First-principles data

In experiments on bulk KCl (rock-salt, Fm-3m), the band gap is 8.5 eV (approximate). HSE gives the (001) surface of rock-salt KCl (Fm-3m) (9.4 Å film) a calculated energy band gap of 6.19 eV.